First-principles data

Task: estimate the r²SCAN+D3(BJ) result for monoclinic Bi2SSb2Te5 [Cm].
Answer: formation energy -0.2 eV per atom

Task: estimate the MACE-MPA-0 (machine-learned potential) result for cubic Al2CTa3 [P4132].
Answer: formation energy -0.5 eV per atom

Task: estimate the MACE-MPA-0 (machine-learned potential) result for tetragonal Ca2In2NSr2 [I41/amd].
Answer: formation energy -0.6 eV per atom

Q: What does PET-OMAD-S (machine-learned potential) give for monoclinic Nb2S8SnTi [C2] (remark: doubtful: it includes the strain energy of another functional's geometry)?
A: The formation energy is -0.9 eV per atom.

Task: estimate the DFT-PBEsol result for rhombohedral HfMgSn2 [R-3m].
Answer: formation energy -0.2 eV per atom

Q: What does DFT-r2SCAN give for orthorhombic CsF5KMoO [Imm2]?
A: The formation energy is -2.9 eV per atom.

Q: What does DFT-r2SCAN give for RhCo4 [I4/mmm]?
A: The formation energy is 0.0 eV per atom.

Task: estimate the DFT-PBEsol result for triclinic Cu2Mo2O7 [P-1].
Answer: formation energy -1.5 eV per atom

Q: What does TM give for cubic AuIn2Pd [Fm-3m] (remark: doubtful: it includes the strain energy of another functional's geometry)?
A: The formation energy is -0.3 eV per atom.

Q: What does DFT-PBEsol give for hexagonal strontium nickelate [P63mc]?
A: The formation energy is -1.8 eV per atom.

Q: What does r²SCAN+D3(BJ) give for rhombohedral Hf2Te6Ti [R-3]?
A: The formation energy is -0.9 eV per atom.

Task: estimate the DFT-r2SCAN result for orthorhombic Pb7S5SeTe [Imm2].
Answer: formation energy -0.6 eV per atom

Q: What does DFT-r2SCAN give for orthorhombic Al6Co2Ni3Ru [Pmm2]?
A: The formation energy is -0.7 eV per atom.

Q: What does DFT-HSE06 give for Ta5Ru6Cu [Immm] (remark: doubtful: it includes the strain energy of another functional's geometry)?
A: The formation energy is -0.5 eV per atom.

Task: estimate the DFT-PBEsol result for orthorhombic Ca12GeO4SiSn2 [Pmm2].
Answer: formation energy -1.6 eV per atom

Q: What does DFT-r2SCAN give for triclinic S8SeTeY8 [P-1]?
A: The formation energy is -2.2 eV per atom.